Computed values

| formula | symmetry | method | remark | formation energy from the elements [eV per atom] |
|---|---|---|---|---|
| Ge5Si3 | P3m1 | vdW-DF-cx | doubtful: it includes the strain energy of another functional's geometry | 0.0 |
| Na3Cl2Br | P-6m2 | PW91 | - | -2.0 |
| lutetium orthoniobate (LuNbO4) | P-4m2 | MACE-MPA-0+D3(BJ) (machine-learned potential) | - | -3.2 |
| delafossite AgAlO2 | R-3m | DFT (PBE) | - | -2.0 |
| NaLiTa2O6 | Pmm2 | LAK | doubtful: it includes the strain energy of another functional's geometry | -3.0 |
| La3Ti2RuO9 | P4/mmm | DFT (PBEsol) | - | -2.9 |
| MgSrTe2 | P4/mmm | MACE-MPA-0 (machine-learned potential) | - | -1.2 |
| MnVB2 | Amm2 | optB88-vdW | doubtful: it includes the strain energy of another functional's geometry | -0.6 |
| CdMg3Se2Te2 | Pmmm | PET-OMat-S (machine-learned potential) | - | -0.8 |
| CdMg3F8 | Amm2 | DFT (PBE) | doubtful: it includes the strain energy of another functional's geometry | -3.1 |
| Hf2GeSiO8 | R3m | MACE-MPA-0+D3(BJ) (machine-learned potential) | - | -2.9 |
| GaCr3P | P-42_1m | PET-OMat-S (machine-learned potential) | - | 0.1 |